According to r2SCAN meta-GGA, CoNi12Ga3 (P4/mmm) has a mean Bader basin volume (Co) of 10.3 Å³, a mean Bader basin volume (Ni) of 11.0 Å³ and a mean Bader basin volume (Ga) of 10.9 Å³.
At the r2SCAN meta-GGA level, BaMgCu2Si2 (P-3m1) shows a nearest neighbours (Cu–Si) of 2.44 Å, a nearest neighbours (Mg–Cu) of 2.69 Å and a nearest neighbours (Ba–Si) of 3.39 Å.
According to r2SCAN+U, YFeF5 (C2/c) has an elastic constant (C46) of -8.8 GPa.
At the r2SCAN+rVV10 level, patrónite (VS4) shows a bulk over shear modulus of 2.00, a longitudinal sound speed of 3.62 km/s, a transverse sound speed of 1.99 km/s, a mean sound speed of 2.21 km/s, a Debye temperature of 239 K and a minimum lattice thermal conductivity of 0.55 W/(m K).